First-principles data

Within DD-RSH-CAM, Pt_{C} in orthorhombic silicon carbodiimide nitride (Si2CN4) (space group Aea2) is found to have a nearest-neighbour Pt–N distance, charge state +2 of 1.77 angstrom, a magnitude of the Pt displacement from its lattice site for defect charge +2 of 1.22 angstrom, a nearest-neighbour Pt–N distance, charge state +1 of 1.83 angstrom, a magnitude of the Pt displacement from its lattice site for defect charge +1 of 1.32 angstrom, a nearest-neighbour Pt–N distance, charge state 0 of 1.68 angstrom and a magnitude of the Pt displacement from its lattice site for defect charge 0 of 0.38 angstrom. Within DD-RSH-CAM, Pt_{In} in monoclinic InAl7N8 (space group Cm) (chemically ordered alloy) is found to have a nearest-neighbour Pt–N distance, charge state -3 of 2.06 angstrom and a magnitude of the Pt displacement from its lattice site for defect charge -3 of 0.60 angstrom.